Compound	Symmetry	Case	Method	Remark	Result
orthorhombic Mo$_{2}$Co$_{5}$Rh	Amm2	-	HSE03	-	calculated band gap 0.0 eV
MgHg5Te6	P3m1	+0.5% uniaxial strain along [11-20]	SevenNet-l3i5 (machine-learned potential)	-	volume 37 Å³/atom
triclinic ZnGa$_{2}$SSe$_{3}$	P1	-	PET-OMat-S+D3(BJ) (machine-learned potential)	without LO-TO splitting	highest zone-center phonon frequency 325 cm-1
orthorhombic Ru$_{2}$Ni$_{3}$Al$_{3}$Si$_{2}$	Amm2	+1% (001) biaxial strain	PBEsol	-	volume 12 Å³/atom